Computed values

crystal & space group & case & theory & remark & result \\
\hline
Ga adatom on Ru(0001) & - & - & transition-state theory on RPBE with r2SCAN+rVV10's prefactor & the same calculation in r2SCAN+rVV10 missed its lab check on barriers & rate per path of hopping in the easiest direction (25 °C) 1.8e+10 s⁻¹; rate per path of hopping in the easiest direction (100 °C) 4.9e+10 s⁻¹ \\
TaN & Fm-3m & free-standing 0.42 nm diameter [110] nanowire, 4 atoms per repeat, as Ta2N2, 300 K, current along the wire & r²SCAN & not checked against measurements; magnetic here, unlike the bulk, perhaps spuriously; another spin state competes; another spin state is nearly tied, and may conduct very differently & ballistic conductance (Fermi level shifted by -0.2 eV) 2.04 G₀; ballistic conductance (Fermi level shifted by -0.1 eV) 1.87 G₀; ballistic conductance (Fermi level shifted by +0.1 eV) 1.98 G₀; ballistic conductance (Fermi level shifted by +0.2 eV) 1.53 G₀ \\
P42/nmc tetragonal ZrO2, Ho on 6.25% of cation sites, compensating O vacancies on 1.56% of O sites & - & stress-free, one quasi-random Zr30Ho2O63 cell & r2SCAN+rVV10 & - & mean Bader charge of Ho 2.22 e; mean Bader charge of Zr 2.69 e; mean Bader charge of O -1.35 e \\
the aqueous oxidation of the Si-H bond of Si(OSiH3)(SiH3)2-H (a cluster model of silicon's native oxide) by H2O2 with HCl & - & 3 further explicit waters, etchant at 1 mol/L, its parts already together, multistep oxidation & ωB97M-V/C-PCM//B3LYP-D4 & this method missed its lab check & Gibbs energy of the reactant complex relative to the separated reactants (25 °C) 34.2 kJ/mol; Gibbs energy of the intermediate relative to the separated reactants (adduct, 25 °C) 118.3 kJ/mol; Gibbs energy of the second transition state relative to the separated reactants (H-O forms, Si-H breaks, O-O breaks and H transfer, 25 °C) 121.4 kJ/mol; Gibbs energy of the product complex relative to the separated reactants (25 °C) -424.0 kJ/mol \\
diamond(100)-(2×1):F, one F on each dimer atom & - & etch step (*C)2CF2 + H(g) → (*C)CHF2 + *C• (H• breaking the C-C back bond; once the site has reacted with 1 F2), 1.01 nm² cell & r2SCAN+rVV10 & - & length of the new C-H bond in the product 1.07 Å \\
N-decorated O vacancy near the interface of amorphous Al2O3 on amorphous InGaZnO4 & - & 6.6 Å into the amorphous InGaZnO4 from interface 2 & r²SCAN & one site in one model; a lower structure may be missing; the defect moves or rebonds away from this site; includes a wider rearrangement of the stack; an unsure charge correction; not checked against measurements & passivation reaction energy (negative if exothermic) exchanging atoms with N2 molecules (Fermi level at mid-gap of amorphous InGaZnO4) 0.97 eV; passivation reaction energy (negative if exothermic) from NH3, releasing 3/2 H2 (Fermi level at mid-gap of amorphous InGaZnO4) 1.96 eV \\
wurtzite AlN & P63mc & Be on Al's site next to Li on Al's site, charge -1, spin 1, about C1 symmetry, nucleus: Al with 4 N at 1.85 to 1.92 Å, 3.09 Å from the atom with the most spin & r2SCAN on HSE06 geometries & the sign means little, as η is near 1 & quadrupole coupling eQVzz/h of ²⁷Al 6.23 MHz \\
β-silicon nitride & - & Na interstitial defect, charge +1, no free-carrier scattering, 1e20 defects/cm³, averaged over directions & PBEsol (partly with r2SCAN force constants) + T-matrix and Boltzmann transport & the same calculation in r2SCAN missed its lab check on dopants that give free carriers; the defect's scattering is probably a little low; this method makes the pure crystal's conductivity far too high; rough, as an atom is too loosely held to be harmonic & added thermal resistivity at 300 K 2.0 m K/kW \\